According to AMSET (r2SCAN's bands fitted to HSE06's, with spin-orbit coupling), BeClI in I2_12_12_1 (temperature: 300, bands: hse06, carriers: holes, doping: 19) has a share of polar phonons in the pure crystal's scattering of holes at 300 K of 90 %, a rate at which polar phonons scatter holes in the pure crystal at 300 K of 71.8 per ps and a Seebeck coefficient with 10¹⁹ holes per cm³ at 300 K by AMSET of 361 μV/K. According to r2SCAN+rVV10, Li3TlCl6 in C2/m has a theoretical least direct gap of 2.63 eV. According to DFT (r2SCAN), BGaO6Sc2 in P2_1/m (temperature: 300) has a share of the heat-carrying phonons' scattering that is by four-phonon collisions at 300 K by the Boltzmann equation in r2SCAN of 5 % and a free path beyond which half of the heat is carried at 300 K by the Boltzmann equation in r2SCAN of 41.5 nm. According to DFT (r2SCAN), BaO3Sb in P-1 has a net magnetic moment of 0.00 μB/atom.